DFT results

Task: estimate the DFT (PBEsol) result for a neutral aluminum vacancy (V(Al)) in Al2ScYN4 (space group #166) (32-atom cell, from the pure elements).
Answer: formation enthalpy 8.16 eV